Calculated properties

Within r2SCAN+rVV10, CH4 adsorbed on bare Pt(111) (coverage 0.94 per nm², intact) (remark: this method missed its lab check) is found to have an adsorption energy E_ads (negative = exothermic) of -0.21 eV.

Within HSE06 ΔSCF on r2SCAN geometries, Sb replacing Zn (Sb_Zn) in zincite (zinc(II) oxide) (charge +1, atom: O with 1 Sb at 2.04 Å and 3 Zn at 2.08 to 2.09 Å, 2.0 Å from the defect) (remark: such values missed their lab check) is found to have an O 1s binding energy shift with respect to the pristine bulk of 1.11 eV.

Within LAK on r2SCAN geometries, an O atom (bonded to 1 In, 1 Ga and 2 Zn at 1.85 to 2.36 Å) in glassy InGaZnO4 (defect-free, melt-quenched sample 4) (remark: such values missed their lab check; a learned potential made the glass) is found to have a ¹⁷O C_Q of -3.07 MHz.

Within PBE0-D3(BJ)//ωB97X-D3(BJ), gas-phase negative ion formation via e⁻ + SeO(OH) → Se(OH) + O⁻ (remark: not checked against measurements) is found to have an Eth (thermochemical, 0 K) of 2.74 eV.

A hydroxyl's O at interstitial H (charge -1; with two electrons trapped on metals) in amorphous In-Ga-Zn oxide (In:Ga:Zn = 3:1:2) was studied in r2SCAN ΔSCF (remark: a learned potential made the glass; most sites may ionize in a larger cell; some sites aren't minima in HSE06; some sites include a lasting rearrangement of the glass; most sites are probably less stable than at charge +1), where its 1σ scatter in ΔEB(O 1s) over 20 sites equals 0.50 eV.

Within r2SCAN-D4//ωB97X-D3(BJ), the gas-phase dissociation AlH(SMe) → AlH + SMe (remark: not checked against measurements) is found to have a bond dissociation energy (BDE) at 0 K of 2.66 eV.

Within r2SCAN with semicore states, an O atom (bonded to 2 In and 1 Ga at 1.83 to 2.11 Å) in In-Ga-Zn oxide (amorphous, 3:2:1 metal atomic ratio) (defect-free, melt-quenched sample 2) (remark: such values missed their lab check; a learned potential made the glass) is found to have a ¹⁷O C_Q of 5.25 MHz.

antipolar orthorhombic (Pbca) Hf0.5Zr0.5O2 with Al on 3.12% of the cation sites and Ta on 3.12% of the cation sites (stress-free, one quasi-random Hf15Zr15AlTaO64 cell) was studied in r2SCAN+rVV10, where its mean net Bader charge of Al equals 2.60 e, its mean net Bader charge of Hf equals 2.73 e, its mean net Bader charge of Zr equals 2.69 e, its mean net Bader charge of Ta equals 3.04 e and its mean net Bader charge of O equals -1.36 e.

The reaction benzotriazole → C6H4N3* + H* (by N-H scission) on amorphous Al2O3 surface with an OH density of 7.2 nm⁻² (in-plane cell area 1.11 nm²) was studied in rev-vdW-DF2//r2SCAN+rVV10 (remark: r2SCAN+rVV10 missed its lab check on barriers; a higher saddle may lie on the way; one patch of a glass that a learned potential made; other bonds change too; the slab has a lower form), where its apparent barrier (transition state vs. separated reactants) equals -0.79 eV.

Within r2SCAN, an In atom (bonded to 6 O and 1 H; to 6 O without the defect; 2.04 Å from the defect) at interstitial H (charge -1; as H on metal; nearest metals In at 1.9 Å, In at 2.0 Å, Ga at 2.8 Å, In at 3.0 Å and In at 3.1 Å) in amorphous In-Ga-Zn oxide (In:Ga:Zn = 4:1:1) (remark: such values missed their lab check, which had only other elements; a learned potential made the glass; usually not the lowest form at this charge; the sign means little, as η is near 1) is found to have a quadrupole coupling constant C_Q of ¹¹⁵In of 186 MHz and an EFG tensor asymmetry of 0.91.

Within LAK on r2SCAN geometries, an O atom (bonded to 2 In and 1 Ga; 2.80 Å from the defect) at an O vacancy (charge 0; the missing O was bonded to 3 Ga; nearest metals Ga at 1.5 Å, Ga at 1.7 Å, Ga at 2.5 Å, In at 3.0 Å and Ga at 3.3 Å) in In-Ga-O in the amorphous phase (In:Ga at. ratio 1:1) (remark: such values missed their lab check; a learned potential made the glass; the sign means little, as η is near 1) is found to have a ¹⁷O C_Q of -3.73 MHz.

Cu(acac)2 adsorbed on Al-terminated θ-CuAl2(001) precovered with 10.9 O per nm² (1.83 nm² cell, acac: acetylacetonate) was studied in rev-vdW-DF2 (remark: this method missed its lab check on clean surfaces; the surface itself rearranges; the layer rearranges into a lower form than its reference; an adsorbed state may be short-lived; it may split as it lands; a bond is so stretched that an adsorbate may be little more than its pieces; it binds differently on the clean surface), where its weakening of adsorption relative to the clean surface (positive if weaker) equals 0.30 eV.

Within ωB97X-D3(BJ), gaseous HfMe(OMe)⁺ (doublet, cation of: methoxo(methyl)hafnium) is found to have a Hf partial atomic charge (Hirshfeld) of 1.07 e, a Hirshfeld charge of the methyl ligand of -0.06 e, a charge on the MeO ligand from Hirshfeld population analysis of -0.01 e, a Hirshfeld spin population ρ_spin(Hf) of 0.96, a methyl Hirshfeld spin population of 0.03 and an integrated spin density on the MeO moiety (Hirshfeld partitioning) of 0.01.

Within LDA, TiO2:Al (rutile, 2 Al_Ti + 1 V_O in 16 f.u.) ((100) epilayer commensurately strained on RuO2, most stable atomic arrangement identified, sp. gr. P1, crystallographic axes of ideal rutile) (remark: the same calculation in PBEsol on the r2SCAN+rVV10 structure missed its lab check; the rutile cell can't hold a distortion that may lower it) is found to have an optical relative permittivity parallel to a of 6.44, a clamped-ion permittivity along the b axis of 6.39 and a clamped-ion dielectric constant in the c direction of 7.18.

Within r2SCAN+rVV10, the etch step (*Si)Si(OH)3 + H2O(g) + H2O(g) → *SiH + H2O(g) + Si(OH)4(g) (H2O breaking the last Si-Si back bond, with a second H2O as the proton's relay; once the site has reacted with 2 H2O) on Si(111), with one H on each top Si atom (1.15 nm² cell) (remark: may include the relief of strain in an etched pit) is found to have a change in outward dipole moment per cell after the reaction step and removal of any gaseous product, relative to the surface before the step of -0.15 e Å.

Fe migration by the interstitial mechanism in 4H-SiC (P63mc) (path: the lowest for long-range travel within one plane, charge +2) was studied in r2SCAN (remark: a change of spin could lower the barrier; a rival form or path lies close; not checked against measurements), where its activation volume for migration (positive when the barrier increases with pressure) equals 9.6 Å3.

Within transition-state theory on r2SCAN+rVV10, the reaction O-H* + SiMe2(NMe2)2 → O-SiMe2(NMe2)* + HNMe2 (SiMe2(NMe2)2 = bis(dimethylamino)dimethylsilane) on model Ru native oxide: disordered RuO2 overlayer on Ru(0001), 3.8 OH per nm² (1.57 nm² slab cell, gas phase at 10 Pa) (remark: this method missed its lab check on sticking probabilities; a higher saddle may lie on the way; includes a change of the surface's moments; includes a rearrangement of the surface; its electronic state is in doubt; one patch of a glass that a learned potential made; with estimated vibrations) is found to have a log10 of the net rate per site in s⁻¹ at 150 °C, for this reaction in the absence of competing ones of 4.3, a log10 of the net rate per site in s⁻¹ at 250 °C, for this reaction in the absence of competing ones of 4.3, a log10 of the net rate per site in s⁻¹ at 350 °C, for this reaction in the absence of competing ones of 4.2 and a log10 of the net rate per site in s⁻¹ at 450 °C, for this reaction in the absence of competing ones of 4.1.

The N-B pair (N_i–B_Ga) in wurtzite gallium(III) nitride (charge +1, spin 1, about Cs symmetry, nucleus: Ga with 4 N at 1.89 to 2.12 Å, 2.12 Å from the atom with the most spin) was studied in DD-PBE0 on HSE06 geometries (remark: the isotropic part lacks core polarization), where its isotropic hyperfine parameter a(⁶⁹Ga) equals 4.25 MHz and its axial hyperfine coupling constant b of ⁶⁹Ga (with A∥ = a + 2b) equals 3.64 MHz.

Within ωB97M-V//ωB97X-D3(BJ), the gas-phase ion-pair formation e⁻ + CuCl(PMe3) → CuCl⁻ + PMe3⁺ + e⁻ (remark: not checked against measurements) is found to have an Eth (thermochemical, 0 K) of 8.70 eV.

InP (F-43m) at a substitutional C doping level of 6.1×10²⁰ cm⁻³ (P-site dopant fraction x = 3.12%) (neutral dopants in a periodic supercell, lattice constants fixed at the undoped r2SCAN+rVV10 values, without SOC) was studied in r2SCAN (remark: not checked against measurements), where its number of valence-band holes per acceptor equals 1.

Within r2SCAN+rVV10, the reaction AlCl* + 2 F* → Al vacancy + AlF2Cl(g) at a top Al atom (originally bonded to 5 F) on amorphous AlF3 (1.39 nm² cell) (remark: not checked against measurements; one site of one small amorphous model) is found to have an E_des of the etch product of 4.28 eV.

HF adsorbed on Ru(0001) precovered with 11.8 O per nm² (1.02 nm² cell) was studied in rev-vdW-DF2 (remark: this method missed its lab check on clean surfaces), where its E_ads (negative if bound) equals -0.20 eV and its weakening of adsorption relative to the clean surface (positive if weaker) equals 0.02 eV.

Within LAK on r2SCAN geometries, an H atom (of a hydroxyl; nearest O at 0.974 and 2.06 Å; its O has Zn at 2.01 Å (which has 4 O), Zn at 2.02 Å (4 O), Zn at 2.17 Å (4 O)) at an O vacancy holding two H (charge +2; as one H on metal and a hydroxyl; the missing O was bonded to 1 Ga and 2 Zn; nearest metals Ga at 1.8 Å, Zn at 1.9 Å, Zn at 2.9 Å, Ga at 3.3 Å and Zn at 3.4 Å) in In-Ga-Zn oxide (amorphous, 1:1:4 metal atomic ratio) (remark: such values missed their lab check, which had only other elements; a learned potential made the glass) is found to have a NQCC C_Q for ²H of 0.273 MHz and an EFG tensor asymmetry of 0.02.

The reaction As-Se + H2O → As-OH + H-Se of one molecule with one As-Se bond in amorphous As2Se3 (at one 2.4 Å bond picked for a low transition state and for a low product, with the attacked As bonded to 3 Se, and the leaving Se to 2 As at an angle of 86° to the bond, in the product) was studied in r2SCAN+rVV10 (remark: a learned potential made the glass; the molecule falls apart with next to no barrier), where its Bader atomic charge Q of the attacked arsenic centre equals 0.95 e, its net atomic charge of the leaving Se from Bader analysis equals -0.12 e, its Bader charge q of the O from the incoming molecule equals -1.22 e and its Bader charge q(H) of the transferred atom equals -0.04 e.